Simulation summary

Formula	Symmetry	Case	Theory	Remark	Result	experimental value
Hf4ZrTi3S16	P-3m1	-	MACE-MPA-0+D3(BJ) (machine-learned potential)	doubtful: the cell and its end members may not have kept one structure	mixing enthalpy with respect to P-3m1 HfZrS₄ and P-3m1 HfTiS₄ 0.497 meV atom⁻¹	-
InTaS₂Se₂	P2₁/c	As atom occupying a S lattice site, 25% As-doped	r²SCAN	doubtful: the average over energy may be far from the value at the Fermi level itself, and can even change the other way	D(E) averaged from about 0.4 eV below to about 0.4 eV above EF 0.307 states/eV per atom	-
Ge₅SiP₆	Cm	-	PBE+D3	doubtful: it includes the strain energy of another functional's geometry	enthalpy of formation -0.05 eV/atom	-
Sn₂CSi₅	Cmm2	neutral vacant Sn site, cell size N_atoms = 32	PBE	-	theoretical energy gap between occupied and unoccupied states 0.000 eV	-
CdIn₄As₄S (11-20)	R3m	6.5 Å slab	PET-OMAD-S (machine-learned potential)	-	surface energy 0.52 J/m^2	-
TaNb₄N₅	P-6m2	neutral vacant Ta site, 40-atom supercell, referenced to the pure elements	rev-vdW-DF2	doubtful: it includes the strain energy of another functional's geometry	formation energy 3.90 eV	-
PtGa2	I4/mmm	under -0.8% of biaxial strain in the (001) plane	PBE	-	D(E) averaged from about 0.4 eV below to about 0.4 eV above EF 0.408 states/eV per atom	-
CdZnO₂ (11-20)	P3m1	5.2 Å slab	MACE-MPA-0 (machine-learned potential)	-	surface energy 0.68 J/m^2	-
CuGaSTe	R3m	-	HSE06	doubtful: the step to a band edge, which was taken from another method's bands, may not hold here	theoretical band-gap energy 0.94 eV	-
ZrO₂	P4₂/nmc	Ta atom occupying a Zr lattice site, 12.5% Ta-doped	PBEsol	-	total magnetization of the cell 0.905 Bohr magnetons	-
TiPdSi₂ (0 1 0)	Pmn2₁	5.7 Å slab	PBE	doubtful: it includes the strain energy of another functional's geometry	surface energy 0.84 J/m^2	-
Si₄Ge₃Sn	P3m1	-	GFN1-xTB (tight binding)	-	D(E) averaged from about 0.4 eV below to about 0.4 eV above EF 0.110 states/eV per atom	-
WPb₂ (0001)	P6₂22	5.0 Å slab	PBE	-	work function 4.05 eV	-
HfTiC₂	P4/mmm	vanadium atom occupying a Ti lattice site, 1 in every 8 substituted	PBEsol	-	D(E) averaged from about 0.4 eV below to about 0.4 eV above EF 0.190 states/eV per atom	-
CuAu₇	Fm-3m	Mn atom occupying a Cu lattice site, 1 in every 4 substituted	PBE	-	cell length a 8.227 Å; average bond length at the dopant site (12 nearest neighbors) 2.919 Å; atomic volume change ΔΩ/Ω0 0.455 %	-
Sn₃S₄Se₂	Cm	freestanding sheet, thickness 1 layer	PBE+D3(BJ)	doubtful	ionisation energy 6.33 eV	-
rock-salt NbC	Fm-3m	(110) surface, 7.9 Å film	PBEsol	-	surface energy 3.44 J/m^2	NbC (Fm-3m): mean surface energy 2.35 J/m²
TaWS₄	P-3m1	Sc atom occupying a Ta lattice site, 1 in every 6 substituted	PBE	-	D(E) averaged from about 0.4 eV below to about 0.4 eV above EF 0.286 states/eV per atom	-
zinc-blende GaP	-	-	SCAN	-	theoretical band-gap energy 1.81 eV	band gap 2.27 eV (zincblende, 300 K, indirect)
NiAgAl₂	C2/m	-	EAM (force field)	doubtful: it relaxed to a cell whose proportions differ from the given one's by over 8%; without LO-TO splitting	highest-frequency Γ mode without LO–TO splitting 307 cm⁻¹	-
VOBr	Pmmn	-	PBE+D3(BJ)	-	enthalpy of formation -1.68 eV/atom	-
NbV	-	slab cut parallel to the (100) plane, approximately 8 Å thick	PBE	doubtful	D(E) averaged from about 0.2 eV below to about 0.2 eV above EF 1.278 states/eV per atom	-
Cd₅SeTe₄	R3m	-	r²SCAN	doubtful: it includes the strain energy of another functional's geometry	enthalpy of formation -0.59 eV/atom	-
HfTi₂N₂O (1 1 0)	I4mm	6.5 Å slab	PBE	doubtful: it includes the strain energy of another functional's geometry	surface energy 1.21 J/m^2	-